NbRhCo4 (F-43m, cubic), parallel (FM) spin order / DFT-PBEsol (remark: doubtful) / DOS within ~0.2 eV of EF: 1.606 states/eV per atom
Na2SrSe2 (P-3m1, trigonal), (11-20)-plane biaxial strain: +2%, cell clamped out of plane / DFT-r2SCAN / harmonic average of the effective mass of holes over crystal directions: 0.766 mₑ / strain energy Es: 5.248 meV per atom / mean in-plane normal stress in the tension-positive convention: 1.490 GPa
Ni3AgCu2Au2 (R3m, rhombohedral) / DFT-r2SCAN / calculated density: 12.55 g cm⁻³ / nearest-neighbor distance averaged over all atoms: 2.504 angstrom / a: 4.224 angstrom / cell length c: 20.68 angstrom / average Au-site bond length (14 nearest neighbors): 2.758 angstrom
La2Co2ZnCd (P-3m1, trigonal) / DFT-r2SCAN (remark: doubtful: a missing or small moment may come from starting with too little spin, or none) / calculated density: 7.282 g cm⁻³ / nearest-neighbor distance averaged over all atoms: 2.731 angstrom / a: 4.356 angstrom / cell length c: 15.92 angstrom / average Co-site bond length (3 nearest neighbors): 2.515 angstrom
ScGaInYN4 (Pm, monoclinic) / AK13 / me*: 0.47 mₑ
alpha-alane (AlH3), at 20 gigapascals / DFT-r2SCAN / me*: 0.35 mₑ
Sn3Se2Te4 (P-6m2, hexagonal) / rVV10 / average volume per atom: 32.3 A^3/atom
γ-SeO2, +3.6% [001]/[100] shear strain / r²SCAN+D3(BJ) / nearest-neighbor distance averaged over all atoms: 1.691 angstrom / shortest O–neighbor distance in the first coordination shell: 1.632 angstrom / maximum first-shell bond length around oxygen: 1.816 angstrom
Zn5HgSe3Te3 (P3m1, trigonal), same cell size and shape as Cd5HgSe3Te3 / DFT-HSE06 / calculated lowest direct bandgap: 0.681 eV
Fe6Cu3PdNi2 (P4/mmm), -1.5% biaxial strain in the (001) plane / DFT-HSE06 / magnetic moment per atom: 1.67 Bohr magnetons per atom
Tl2PdF3Cl (Amm2) / DFT-PBEsol / polycrystalline transverse sound velocity: 1.138 km s⁻¹ / Debye temperature (elastic): 136.8 K
MgLa2MoO6 (R-3) / DFT-r2SCAN / calculated density: 6.545 g cm⁻³ / nearest-neighbor distance averaged over all atoms: 2.100 angstrom / a: 5.679 angstrom / cell length c: 13.46 angstrom / average Mo-site bond length (6 nearest neighbors): 2.024 angstrom
CrCo2 (Cmcm, orthorhombic) / DFT-PBEsol / average volume per atom: 10.2 A^3/atom
LaCo2GeSb (P4/nmm) / DFT-r2SCAN / magnetic moment per atom: 0.20 Bohr magnetons per atom
Fe3In (Fm-3m, cubic) / DFT-PBEsol (remark: doubtful) / calculated density: 8.946 g cm⁻³
VPt7 (Fm-3m, cubic) / PET-OMat-S (machine-learned potential) / isotropic shear modulus μ (Hill approximation): 66.77 GPa / VRH-averaged elastic modulus E: 183.0 GPa / single-crystal elastic constant C11: 293.3 GPa / single-crystal elastic constant C12: 206.7 GPa / single-crystal elastic constant C44: 89.25 GPa / VRH Poisson's ratio: 0.370
ZnSnGePAs (P1), +1% biaxial strain in the (001) plane / DFT-r2SCAN / strain energy Es: 1.835 meV per atom / mean in-plane normal stress in the tension-positive convention: 1.324 GPa
Ta5B6 (Cmmm, orthorhombic) / DFT-r2SCAN / DOS within ~0.4 eV of EF: 0.241 states/eV per atom
Ga2GeN (P6_3/mmc, hexagonal), at 6 gigapascals / DFT-r2SCAN / a: 3.113 angstrom / cell length c: 12.58 angstrom / calculated density: 7.108 g cm⁻³ / nearest-neighbor distance averaged over all atoms: 2.282 angstrom / shortest N–neighbor distance in the first coordination shell: 2.159 angstrom / maximum first-shell bond length around nitrogen: 2.159 angstrom
Mg2Sn5S5Se2 (R3m) / DFT-PBEsol / average volume per atom: 22.8 A^3/atom
C5H5Cl3Ti (P21/m), at 1.5 GPa / r²SCANh / calculated band-gap energy: 3.59 eV
MoPt (Pmma, orthorhombic) / DFT-HSE06 (remark: doubtful: it includes the strain energy of another functional's geometry) / ΔHf: -0.37 eV per atom
C6H28N6S6Pb2 (P-1, triclinic) / DFT-r2SCAN (remark: doubtful: the cell isn't fully relaxed) / incompressibility: 14 GPa
CaAg2PbSSe3 (P1, triclinic), at 1 gigapascals / DFT-r2SCAN / DOS within ~0.2 eV of EF: 0.455 states/eV per atom